Simulation summary

| Compound | Space group | Case | Theory | Result |
|---|---|---|---|---|
| α-silicon nitride | - | C dopant on a N site (C_N), at the 2a Wyckoff position with 3 Si nearest neighbours, average distance 1.73 Å | r2SCAN meta-GGA | C–N nearest-neighbour bond length for charge +1 1.65 angstrom; off-center distance of the C dopant, charge state +1 0.59 angstrom |
| Al7GaN8 | Cm | C dopant on a Ga site (C_Ga), chemically ordered alloy | HSE06 hybrid DFT | C–N nearest-neighbour bond length for charge +1 1.56 angstrom; off-center distance of the C dopant, charge state +1 0.01 angstrom; C–N nearest-neighbour bond length for charge 0 1.48 angstrom; off-center distance of the C dopant, charge state 0 0.63 angstrom; C–N nearest-neighbour bond length for charge -1 1.56 angstrom; off-center distance of the C dopant, charge state -1 0.96 angstrom |
| wurtzite GaN | P63mc | C on Ga's site | HSE06 hybrid DFT | C–N nearest-neighbour bond length for charge +1 1.56 angstrom; off-center distance of the C dopant, charge state +1 0.02 angstrom |
| boron nitride | F-43m | C dopant on a B site (C_B) | DD-RSH-CAM | C–N nearest-neighbour bond length for charge -1 1.47 angstrom; off-center distance of the C dopant, charge state -1 0.67 angstrom |